DFT results

compound & space group & system & theory & remark & result \\
\hline
Si0.5Ge0.5(100)-(2×1), with one H on each dimer atom & - & etch step (*Ge)(*GeH)(*Si)SiH + H2O(g) → (*Ge)(*GeH)(*Si)Si(OH) + H2(g) (H2O replacing H), at a site where one Si atom starts bonded to H at 1.49, Si at 2.36, Ge at 2.40, Ge at 2.45 Å, 1.22 nm² cell & r2SCAN+rVV10 & one random arrangement of the alloy & length of the new Si-O bond in the product 1.66 Å \\
dimerized Si(100) (2×1) with a monolayer of H, one on each dimer atom & - & N atom (in C3H8N; bonded to 2 C, and to Si of the surface) of the adsorbed product of the step Si-H* + Hf(NEtMe)4 → Si-NEtMe* + HfH(NEtMe)3, surface coverage 0.85 nm⁻² & r2SCAN on r2SCAN+rVV10 geometries & the product may have lower forms & Bader charge of N (ground state) -1.54 e; Bader charge of N (with the core hole, counting its charge) -1.35 e; adsorbate's gain of Bader electrons with the core hole (which overstates the charge transfer) 0.25 \\
a-InGaZnO$_{4}$ (cooling rate 270 K/ps) & - & Ga atom (bonded to 5 O; 2.71 Å from the defect) at interstitial H (charge +1; as a hydroxyl; nearest metals Ga at 2.5 Å, Zn at 2.5 Å, Ga at 2.7 Å, Ga at 3.4 Å and In at 3.4 Å) & DFT-r2SCAN & not checked against measurements; a learned potential made the glass; without the cell's charged background, about 0.2 eV higher per unit of positive charge; with the core hole its sign may differ & initial-state Ga 1s binding-energy shift (relative to its element's mean in the defect-free film) 0.13 eV; initial-state Ga 1s binding-energy shift (relative to the same atom without the defect) 0.41 eV \\
hydroxylated monoclinic HfO$_{2}$($\bar{1}$11) with 2.3 × 10¹⁴ terminal and 2.3 × 10¹⁴ bridging OH cm⁻², after adsorbing 4.6 × 10¹⁴ HF cm⁻² & - & lateral cell area of 1.31 nm² & HSE06//r2SCAN+rVV10 & a rebuilt layer, which a real surface needn't reach & highest occupied level of the slab (relative to vacuum) -7.26 eV; lowest unoccupied level of the slab (relative to vacuum) -1.26 eV \\
fluorinated α-Al2O3(0001), with 10.2 F per nm² & - & ligand transfer F* + SiHCl(CH3)2 → Cl* + SiHF(CH3)2, which hands Cl to a top Al atom (originally bonded to 2 O and 2 F), 1.37 nm² cell & HSE06-D3(BJ)//r2SCAN+rVV10 & r2SCAN+rVV10 missed its lab check on barriers; the starting site has a lower form & activation barrier (from the adsorbed state) 0.48 eV; transition-state energy (relative to the separated reactants) -0.29 eV; reverse barrier (from the adsorbed products) 0.59 eV; overall barrier (largest rise from any state to a later one, desorption included) 0.66 eV \\
substitutional F on the O site in amorphous In-Ga-O (In:Ga = 1:2) & - & on a threefold-coordinated O site with Ga neighbors at 1.86, 1.87 and 2.06 Å in the pristine host & HSE06 (relaxed in HSE06) & a learned potential made the glass; not checked against measurements; one site in one model & reaction energy of filling the O vacancy (negative if favourable) (from ½F2, charge 0 when empty and +1 when filled, Fermi level at the conduction band minimum) -4.49 eV; reaction energy of filling the O vacancy (negative if favourable) (from ½F2, charge +2 when empty and +1 when filled, Fermi level at the conduction band minimum) -4.23 eV \\
the reaction C2* → 2 C* on Ir(111) & - & - & harmonic transition-state theory on RPBE//rev-vdW-DF2 & - & log10 of the forward rate constant in s⁻¹ (200 °C) 2.7; log10 of the forward rate constant in s⁻¹ (300 °C) 4.4; log10 of the forward rate constant in s⁻¹ (400 °C) 5.7; log10 of the backward rate constant in s⁻¹ (300 °C, per site at unit coverages) -2.9 \\
AlN & P63mc & recoiling N atom, wurtzite structure, bonded to 4 Al, 192-atom cell at 0 K, kicked about 3° off [0001], 69° from pointing at a bonded neighbour, on a line that passes 0.2 Å from the Al atom 3.1 Å ahead, one trajectory after a recoil of 74 eV & r2SCAN molecular dynamics & - & distance of the struck atom from its site (at 2.47 fs) 0.78 Å; distance of the struck atom from its site (at 3.54 fs) 1.11 Å; distance of the struck atom from its site (at 5.37 fs) 1.65 Å; distance of the struck atom from its site (at 7.75 fs) 2.20 Å; distance of the struck atom from its site (at 11.95 fs) 2.13 Å; distance of the struck atom from its site (at 17.16 fs) 1.95 Å \\
magnesia & - & substitutional phosphorus impurity at the magnesium site & DD-RSH-CAM & the host's gap may be too wide & transition level above valence band (+3/+1) 4.81 eV; transition level below conduction band (+3/+1) 3.72 eV \\
MoCpN(CO)2 adsorbed on Mo(110) & - & - & r2SCAN+rVV10//rev-vdW-DF2 & the same calculation in rev-vdW-DF2 missed its lab check & formation energy (against Mo(s), CH4(g), H2O(g), NH3(g) and H2(g)) 4.50 eV \\
antipolar orthorhombic (Pbca) Hf0.5Zr0.5O2 with In on 3.12% of the cation sites and Ta on 3.12% of the cation sites & - & stress-free, one quasi-random Hf15Zr15InTaO64 cell & DFT-r2SCAN & not checked against measurements & energy relative to the polar Pca21 phase -13.0 meV per formula unit \\
fcc-Rh(111)/melt-quenched-TaN/fcc-Rh(111) stack with a barrier of about 5 Å & - & selected as lowest-energy of 3 small samples, stacking from the bottom, close-packed rows parallel, aligned leads & r2SCAN + Landauer transport & this method missed its lab check on sharp joins of pure metals; a learned potential made the glass; it has moments that may be an artifact & specific resistance 3.29 fΩ m²; mean electron reflection probability 87.9 %; Landauer conductance per area 0.2676 ×10¹⁵ S/m² \\
alpha-quartz SiO2 & P3221 & P on Si's site next to a vacancy of O, in its lowest form at each charge & DFT-HSE06 & the supercell may bias an open shell's anisotropy; its two charges lie on unlike sites or axes; not checked against measurements & transition level above the valence band top at a hydrostatic volume change of -1.5% (+1/0) 5.477 eV; transition level above the valence band top at a hydrostatic volume change of +1.5% (+1/0) 5.343 eV; transition level above the valence band top at -2% biaxial strain in the (001) plane (+1/0) 5.490 eV; transition level above the valence band top at -1% strain under uniaxial stress along [100] in the most favourable orientation (+1/0) 5.461 eV; transition level above the valence band top at +1% strain under uniaxial stress along [100] in the most favourable orientation (+1/0) 5.394 eV \\
Cu-terminated θ-CuAl2(001) with a flat, clean surface & - & primitive surface cell & DFT-r2SCAN & not checked against measurements & fraction of electrons reflected into another band 0.11 \\
gaseous SnOI & - & name: iodooxotin & binary-encounter-Bethe (BEB) theory on Hartree-Fock orbitals with an ωB97M-V threshold & not checked against measurements & electron-impact ionization rate coefficient (Maxwellian electrons, kT = 2 eV) 5.2e-16 m³/s; electron-impact ionization rate coefficient (Maxwellian electrons, kT = 3 eV) 3.7e-15 m³/s; electron-impact ionization rate coefficient (Maxwellian electrons, kT = 5 eV) 2.1e-14 m³/s; electron-impact ionization rate coefficient (Maxwellian electrons, kT = 10 eV) 9e-14 m³/s \\
gas-phase reaction Ga(NMe2)(OiPr)2 → Ga(OiPr)2 + NMe2 & - & - & a collision-limit estimate on ωB97M-V//PBE0-D3(BJ) & not checked against measurements & log10 of an upper bound on the high-pressure rate constant in s⁻¹ (200 °C) -14.0; log10 of an upper bound on the high-pressure rate constant in s⁻¹ (300 °C) -8.2; log10 of an upper bound on the high-pressure rate constant in s⁻¹ (400 °C) -4.1 \\
monoclinic gallia & - & substitutional manganese impurity at the gallium site, Wyckoff letter i, multiplicity 4, bonded to 6 O, mean bond length 2.00 Å & DFT-HSE06 & less sure for a partly filled d or f shell; a charge may not be stable; the carriers may be the host's own; the host's gap may be too narrow; this method missed its lab check & transition level above valence band (+2/+1) 0.20 eV; transition level below conduction band (+2/+1) 4.03 eV \\
diamond (carbon) & - & tungsten at a substitutional site, charge state +1, 1 unpaired electron, free-carrier scattering neglected, defect concentration 1 × 10²⁰ cm⁻³, T = 300 K, RTA & r2SCAN + T-matrix and Boltzmann transport & this method missed its lab check on dopants that give free carriers; leaves out scattering by the defect's spin or reorientation; rough, as its electronic state depends on the k-points; the force constants are rough & phonon frequency (below which 50% of the heat is carried) 14 THz; phonon mean free path (below which 50% of the heat is carried) 78 nm \\
gas-phase reaction SiI(CH3)3 → C2H6 + SiICH3 & - & - & rev-vdW-DF2//PBE0-D3(BJ) & not checked against measurements & reaction enthalpy at 298 K 219.2 kJ/mol \\
bare Ru(0001) & - & reaction HfCl4 → HfCl3* + Cl* at a full inhibitor layer of bis(dimethylamino)dimethylsilane (bound by SiMe2(NMe2)2 → SiC6H17N2* + ½ H2; 1.9 per nm²), 1.57 nm² cell, gas at 10 Pa & transition-state theory on r2SCAN+rVV10 & not checked against measurements; an unconfirmed saddle; the inhibitors move aside, over an unknown barrier; the product can fall back, so it assumes a further step that takes 1 s; with estimated vibrations & log10 of the net rate per site in s⁻¹, ignoring competing reactions (150 °C) 4.0; log10 of the net rate per site in s⁻¹, ignoring competing reactions (250 °C) 1.1; log10 of the net rate per site in s⁻¹, ignoring competing reactions (350 °C) -1.2 \\
electron-induced dipolar dissociation of gaseous GeHFCl into Cl⁻ and GeHF⁺ & - & - & PBE0-D3(BJ)//ωB97X-D3(BJ) & not checked against measurements & thermochemical threshold energy at 0 K 8.82 eV \\
zinc-blende ZnSe & F-43m & La on Zn's site, with the pure elements as reservoirs & r2SCAN with HSE06 band edges & not converged with the cell's size; not checked against measurements & formation energy with Fermi level in mid gap -1.60 eV; most stable charge with Fermi level in mid gap 1 e \\
a free-standing (001) film of 2 cation layers cut from polar orthorhombic (Pca21) ZrO2 & - & polar axis c, with 1 × (F⁻ added on the positive face and O replaced by F on the negative face) per 27 Å² cell, faces named by its polarization as cut & r2SCAN on r2SCAN+rVV10 geometries & not checked against measurements; the film left that phase as it relaxed, and what it became depends on the search; rough, as the bare film leaves this phase & energy change from the bare film (per pair of charges put on the faces, taking up HF and giving off H2O, negative if favorable) -1.778 eV \\
PdCl$_{3}$(H$_{2}$O)⁻ (aq) & - & singlet square-planar complex & B3LYP-D4/C-PCM with 12 explicit outer waters & - & mean bond length from Pd to Cl 2.338 Å; mean bond length from Pd to water 2.077 Å; number of hydrogen bonds donated to the outer waters 2; number of hydrogen bonds accepted from the outer waters 5 \\
beta-trisilicon tetranitride & - & germanium–vacancy complex ($\mathrm{Ge_{Si}}$–$\mathrm{V_{N}}$), charge -2, spin 1/2, on the N site with 3 Si at a mean 1.74 Å, about Cs symmetry, nucleus: N with 3 Si at 1.71 to 1.75 Å, 4.63 Å from the atom with the most spin, mean of 2 alike & DFT-HSE06 & - & principal ¹⁴N hyperfine value (smallest in size) 2.03 MHz; principal ¹⁴N hyperfine value (middle in size) 2.09 MHz; principal ¹⁴N hyperfine value (largest in size) 2.59 MHz; core-polarization part of the isotropic ¹⁴N hyperfine coupling -0.11 MHz \\
amorphous In-Zn oxide (In:Zn = 1:5) & - & Zn atom (bonded to 4 O; 2.54 Å from the defect) at interstitial H (charge +1; as a hydroxyl; nearest metals Zn at 2.3 Å, Zn at 2.4 Å, Zn at 2.4 Å, Zn at 2.5 Å and Zn at 2.9 Å) & HSE06 on r2SCAN geometries & such values missed their lab check; a learned potential made the glass; includes a lasting rearrangement of the glass & quadrupole coupling C_Q of ⁶⁷Zn 18.6 MHz \\
aqueous cleavage of the Si-O bond of SiF-O at a corner of the cube Si8O12, whose other corners bear H (a cluster model of SiO2) by water & - & 3 additional explicit water molecules, pure water, associative mechanism & B3LYP-D4/C-PCM & this method missed its lab check & Gibbs energy rise at 25 °C (between the two points that set ωB97M-V's barrier) 63.4 kJ/mol \\
dissociative electron capture by gaseous SiF$_{3}$(NCO) to give SiF$_{2}$(NCO) + F⁻ & - & - & ωB97M-V//ωB97X-D3(BJ) & not checked against measurements & thermochemical threshold energy at 0 K 3.69 eV \\
single gas-phase pair of neutral Ar and La atoms & - & lowest state found, E(AB) − E(A) − E(B) & scalar-relativistic Hartree-Fock & not checked against measurements & interaction energy (0.6 Å apart) 1001.6 eV; interaction energy (0.7 Å apart) 609.7 eV; interaction energy (0.8 Å apart) 397.8 eV; interaction energy (0.9 Å apart) 271.5 eV; interaction energy (1 Å apart) 189.3 eV; interaction energy (1.1 Å apart) 131.3 eV \\
cubic boron monoarsenide & F$\bar{4}$3m & substitutional antimony impurity at the boron site, charge 0, atom: As with 3 B at 2.03 to 2.05 Å and 1 Sb at 2.51 Å, 2.5 Å from the defect & r2SCAN ΔSCF & such values missed their lab check & initial-state part of the As 3d shift (relative to the perfect crystal) 0.21 eV \\
an O vacancy in amorphous In-Ga-Zn oxide (In:Ga:Zn = 1:2:1) & - & mean over O sites bonded to 2 Ga + 1 Zn & DFT-r2SCAN & a learned potential made the glass; not checked against measurements & energy relative to the average O site (charge +2) 0.21 eV \\
a-Ga-Zn-O (cation ratio Ga:Zn = 2:1) & - & Ga atom (with a share of the trapped electrons; neighbours O at 1.91, 1.92 and 1.94 Å; nearest metal Ga at 2.40 Å; 2.02 Å from the defect) at an O vacancy holding one H (charge -1; as H on metal; the missing O was bonded to 2 Ga and 1 Zn; nearest metals Ga at 1.3 Å, Ga at 2.0 Å, Zn at 2.1 Å, Ga at 3.1 Å and Ga at 3.3 Å) & HSE06 on r2SCAN geometries & such values missed their lab check; a learned potential made the glass; metals trap two of the electrons, and in HSE06 such forms are almost never as stable as charge +1 & quadrupole coupling C_Q of ⁷¹Ga -19.4 MHz; field-gradient asymmetry η 0.54 \\